First-principles data

Q: What does HSE06 on r2SCAN+rVV10 geometries give for layered perovskite Sr₂TiO₄ (Ruddlesden-Popper type) with Hf occupying 2 of the Ti sites in every 4 formula units (most stable of the configurations tested, unstressed P21/c structure) (remark: not checked against measurements)?
A: The calculated electronic band gap is 4.2 eV.

Task: estimate the HSE06 on r2SCAN+rVV10 geometries result for HfO₂ (Pca2₁) doped with Ce at 18.8% of the cation sublattice (unstressed, a single quasi-random Hf₂₆Ce₆O₆₄ supercell, uniform P reversal in which polar and spacer layers trade places) (remark: another path to the same state is lower).
Answer: calculated electronic band gap (at the transition state) 4.0 eV

Task: estimate the DD-PBE0 on r2SCAN+rVV10 geometries result for Gd-doped, O-deficient anatase TiO₂ (2 Gd_Ti + 1 V_O in 12 f.u.) (lowest-energy config. found, stress σ = 0, s.g. P1) (remark: not checked against measurements; the anatase cell is partly reconstructed; 4f levels left out).
Answer: calculated electronic band gap 4.2 eV

Q: What does DD-PBE0 on r2SCAN+rVV10 geometries give for perovskite-type BaZrO₃ in which calcium replaces 6 of the barium atoms in 8 formula units (one SQS supercell relaxed to zero stress, P42mc symmetry) (remark: not checked against measurements)?
A: The calculated electronic band gap is 5.7 eV.

Q: What does HSE06 on r2SCAN+rVV10 geometries give for HfO₂ in the tetragonal P42/nmc phase (film constrained in plane to the (011) net of the polar phase, biaxially strained by -1%, in its own energetically favored orientation) (remark: not checked against measurements; the tetragonal cell is distorted, and is tetragonal only on average)?
A: The calculated electronic band gap is 5.8 eV.

Q: What does GGA-PBEsol give for monoclinic (P21/c) ZrO2 with uncompensated vacancies on 3.12% of the O sites (stress-free, Zr32O62 cell) (remark: not checked against measurements)?
A: The calculated electronic band gap (counting any defect levels) is 0.6 eV.

Q: What does LDA give for O-deficient, Y-doped monoclinic HfO₂ (P21/c), 18.8% of cation sites holding Y and 4.69% of O sites empty for charge neutrality (stress-free, Hf₂₆Y₆O₆₁ SQS supercell, one configuration) (remark: not checked against measurements)?
A: The calculated electronic band gap (counting any defect levels) is 3.8 eV.

Task: estimate the HSE06 on r2SCAN+rVV10 geometries result for Y-substituted wurtzite AlN (50% cation-site substitution) (stress-free, Al₂₄Y₂₄N₄₈ SQS supercell, one configuration) (remark: this method missed its lab check).
Answer: calculated electronic band gap (counting any defect levels) 3.4 eV

Task: estimate the HSE06 on r2SCAN+rVV10 geometries result for ZrO₂ (Pca2₁) doped with Ge at 6.25% of the cation sublattice ((001) epitaxial film, biaxial strain of -3%, alloy modelled by one Zr₃₀Ge₂O₆₄ SQS, spatially uniform switching by oxygen transit through the metal planes, via Pbcm).
Answer: calculated electronic band gap (at the transition state) 5.2 eV

Task: estimate the GGA-PBEsol result for P42/nmc tetragonal HfO₂, Y on 6.25% of cation sites, compensating O vacancies on 1.56% of O sites (ε_xx = ε_yy = -2% referred to the polar phase's (111) plane, this phase's own lowest-energy orientation, one SQS realization, Hf₃₀Y₂O₆₃) (remark: not checked against measurements; the tetragonal cell is distorted, and is tetragonal only on average).
Answer: calculated electronic band gap (counting any defect levels) 4.3 eV

Task: estimate the HSE06 on r2SCAN+rVV10 geometries result for ZB GaN containing zirconium dopants on 18.8% of cation sites and compensating cation vacancies at a site fraction of 6.25% (stress-free, Ga₃₆Zr₉N₄₈ SQS supercell, one configuration) (remark: this method missed its lab check).
Answer: calculated electronic band gap (counting any defect levels) 2.6 eV

Task: estimate the r2SCAN+rVV10 result for h-BN-like ZnO with 50% Mg substitution on the cation sublattice, layers constrained to be planar (stress-free, Zn₂₄Mg₂₄O₄₈ SQS supercell, one configuration) (remark: the same calculation in HSE06 missed its lab check).
Answer: calculated electronic band gap (counting any defect levels) 2.2 eV

Task: estimate the HSE06 on r2SCAN+rVV10 geometries result for 4-layer WSe₂ with AbA BcB AbA BcB stacking (site order: bottom to top, uppercase = anion) (remark: not checked against measurements).
Answer: calculated electronic band gap 1.7 eV

Task: estimate the HSE06 on r2SCAN+rVV10 geometries result for rutile TiO₂ with 2 Al_Ti and 1 V_O per 8-f.u. cell (lowest arrangement found, (110) film strained 50% of the way to the lattice of SnO2, space group P1) (remark: not checked against measurements).
Answer: calculated electronic band gap 3.8 eV

Q: What does HSE06 on r2SCAN+rVV10 geometries give for the polar Pca2₁ phase of HfO₂ with 3.12 cat.% Ca and compensating vacancies on 1.56% of O sites ((001) epitaxial film, biaxial strain of -2%, alloy modelled by one Hf₃₁CaO₆₃ SQS, spatially uniform switching by oxygen transit through the metal planes, via Pbcm)?
A: The calculated electronic band gap (at the transition state) is 4.8 eV.

Task: estimate the HSE result for polar orthorhombic ZrO₂ (space group Pca2_1) with 3.12% of the cations replaced by Gd and 1.56% of the anions replaced by F (stress-free, Zr₃₁GdO₆₃F SQS supercell, one configuration) (remark: not checked against measurements; 4f levels left out).
Answer: calculated electronic band gap (counting any defect levels) 5.6 eV

Task: estimate the r2SCAN+rVV10 result for polar orthorhombic (Pca21) HfO2 with Y on 6.25% of the cation sites and compensating vacancies on 1.56% of the O sites (stress-free, one quasi-random Hf30Y2O63 cell) (remark: not checked against measurements).
Answer: calculated electronic band gap (counting any defect levels) 3.8 eV

Q: What does HSE06 on r2SCAN+rVV10 geometries give for the 180° DW on (21-30) in wurtzite-type BN (kinked IDB*, kink spacing 2½ cells, migrating by kink motion, -2% biaxial strain perpendicular to the polar axis) (remark: not checked against measurements; small changes of the gap are unreliable)?
A: The calculated electronic band gap (of a single domain, on the supercell's k-mesh) is 6.4 eV, the calculated electronic band gap (with the walls, on the supercell's k-mesh) is 6.4 eV, the upward shift of the valence band top from its single-domain position is -0.01 eV and the conduction-band edge shift relative to a single domain is 0.04 eV.

Task: estimate the GGA-PBEsol result for Li and Nb co-doped wurtzite GaN (16.7% and 16.7% of cation sites, respectively) (stress-free, Ga₃₂Li₈Nb₈N₄₈ SQS supercell, one configuration) (remark: the same calculation in HSE06 missed its lab check).
Answer: calculated electronic band gap (counting any defect levels) 0.2 eV

Q: What does HSE06 on r2SCAN+rVV10 geometries give for perovskite SrTiO₃ with 1 Ti replaced by Mg and 2 Sr by La in a supercell of 8 formula units (lowest-energy config. found, stress σ = 0, s.g. P1) (remark: not checked against measurements)?
A: The calculated electronic band gap is 3.6 eV.

Q: What does HSE06 on r2SCAN+rVV10 geometries give for polar orthorhombic ZrO₂ (space group Pca2_1) with 6.25% of the cations replaced by Gd and 3.12% of the anions replaced by F (unstressed, a single quasi-random Zr₃₀Gd₂O₆₂F₂ supercell, uniform P reversal in which polar and spacer layers trade places) (remark: 4f levels left out)?
A: The calculated electronic band gap (at the transition state) is 5.8 eV.

Q: What does r2SCAN+rVV10 give for the 180° DW on (11-20) in wurtzite-type LiI (armchair inversion domain boundary, +3% biaxial strain perpendicular to the c axis) (remark: not checked against measurements; small changes of the gap are unreliable)?
A: The calculated electronic band gap (of a single domain, on the supercell's k-mesh) is 4.8 eV, the calculated electronic band gap (with the walls, on the supercell's k-mesh) is 4.8 eV, the upward shift of the valence band top from its single-domain position is 0.02 eV and the conduction-band edge shift relative to a single domain is 0.00 eV.

Q: What does HSE06 on r2SCAN+rVV10 geometries give for Sc-substituted wurtzite AlN (33.3% cation-site substitution) (ε = -1% (biaxial), (0001) film, Al₃₂Sc₁₆N₄₈ SQS supercell, collective wurtzite-to-wurtzite inversion via the layered-hexagonal geometry)?
A: The calculated electronic band gap (at the transition state) is 2.5 eV.

Q: What does HSE06 on r2SCAN+rVV10 geometries give for anatase TiO2 ((112) film at +0.5% biaxial strain, space group C2/c) (remark: not checked against measurements)?
A: The calculated electronic band gap is 3.7 eV.

Q: What does LDA give for Ruddlesden-Popper Sr3Ti2O7 with 2 K for Sr and 2 Ta for Ti in 2 formula units (lowest arrangement found, stress-free, space group C2) (remark: not checked against measurements)?
A: The calculated electronic band gap is 2.2 eV.

Q: What does r²SCAN give for Y–Ga co-doped polar o-phase ZrO₂ (Pca2_1) with Y on 6.25% and Ga on 6.25% of cation sites, compensated by vacancies on 3.12% of O sites (stress-free, Zr₂₈Y₂Ga₂O₆₂ SQS supercell, one configuration) (remark: not checked against measurements)?
A: The calculated electronic band gap (counting any defect levels) is 4.0 eV.

Task: estimate the r2SCAN+rVV10 result for rock salt Ga0.75Sc0.25N with compensating vacancies on 2.08% of the cation sites and compensating vacancies on 2.08% of the N sites (stress-free, Ga₃₅Sc₁₂N₄₇ SQS supercell, one configuration) (remark: the same calculation in HSE06 missed its lab check).
Answer: calculated electronic band gap (counting any defect levels) 1.7 eV

Q: What does HSE give for tetragonal Hf₀.₅Zr₀.₅O₂:Ga,Nb (P42/nmc, 12.5% Ga and 12.5% Nb relative to all cations) (stress-free, Hf₁₂Zr₁₂Ga₄Nb₄O₆₄ SQS supercell, one configuration) (remark: not checked against measurements; the tetragonal cell is distorted, and is tetragonal only on average)?
A: The calculated electronic band gap (counting any defect levels) is 4.9 eV.

Q: What does HSE06 on r2SCAN+rVV10 geometries give for Si-doped antipolar orthorhombic Pbca ZrO₂ with 6.25% of the cation sites occupied by Si (ε_xx = ε_yy = 0% referred to the polar phase's (001) plane, this phase's own lowest-energy orientation, one SQS realization, Zr₃₀Si₂O₆₄) (remark: not checked against measurements)?
A: The calculated electronic band gap (counting any defect levels) is 5.2 eV.

Q: What does LDA give for vacancy-compensated Mg-doped Hf₀.₅Zr₀.₅O₂ in the antipolar Pbca structure, 3.12% Mg on cation sites, 1.56% V_O on O sites (ε_xx = ε_yy = -3% referred to the polar phase's (001) plane, this phase's own lowest-energy orientation, one SQS realization, Zr₁₆Hf₁₅MgO₆₃) (remark: not checked against measurements)?
A: The calculated electronic band gap (counting any defect levels) is 3.8 eV.

Task: estimate the HSE06 on r2SCAN+rVV10 geometries result for layered perovskite Sr₃Ti₂O₇ (Ruddlesden-Popper type) with Pb occupying 2 of the Sr sites in every 2 formula units (most stable of the configurations tested, unstressed P-1 structure) (remark: not checked against measurements).
Answer: calculated electronic band gap 2.9 eV

Q: What does HSE06 on r2SCAN+rVV10 geometries give for wurtzite Al0.67Sc0.33N with Y on 12.5% of the cation sites (stress-free, one quasi-random Al26Sc16Y6N48 cell, lowest unconstrained path found for polarization reversal in 48 formula units)?
A: The calculated electronic band gap (at the transition state) is 3.2 eV.